Computed values

La3Au3Bi4 [I-43d, cubic] (temperature: 900, bands: hse06, carriers: holes, doping: 19) was studied in AMSET without the carriers' screening of phonons (r2SCAN's bands fitted to HSE06's, with spin-orbit coupling), where its p-type carrier mobility at 900 K computed with AMSET equals 29 cm²/Vs, its second-best-axis μ_p at 900 K computed with AMSET equals 29 cm²/Vs, its relative contribution of polar optical phonons to hole scattering in the pure crystal at 900 K equals 93 %, its Fröhlich scattering rate for holes in the pristine material at 900 K equals 39.7 per ps, its AMSET-calculated mobility at 900 K for a hole concentration of 10¹⁹ cm⁻³ equals 27 cm²/Vs and its AMSET-predicted p-type electrical conductivity at a carrier density of 10¹⁹ cm⁻³ and T = 900 K equals 242 S/cm.